Q: What does DFT-r2SCAN give for SrVO3F in P2_1/m?
A: The formation energy is -3.15 eV atom⁻¹.

Task: estimate the DFT-r2SCAN result for Ti5Co2ZnC5 in P4/mmm.
Answer: formation energy -0.70 eV atom⁻¹

Q: What does r²SCAN+U give for Al3MoO6 in R3?
A: The formation energy is -2.96 eV atom⁻¹.

Task: estimate the r²SCAN+U+rVV10 result for Fe4As2O9 in P321.
Answer: formation energy -1.55 eV atom⁻¹

Task: estimate the r²SCAN+rVV10 result for BaMgTe2 in I4/mcm.
Answer: formation energy -1.53 eV atom⁻¹

Task: estimate the r²SCAN+rVV10 result for Y2Te2S in Pmmn.
Answer: formation energy -1.91 eV atom⁻¹

Task: estimate the DFT-r2SCAN result for CoPdGa2 in Fm-3m.
Answer: formation energy -0.33 eV atom⁻¹

Task: estimate the DFT-r2SCAN result for Gd3RuO6 in Ia-3.
Answer: formation energy -2.91 eV atom⁻¹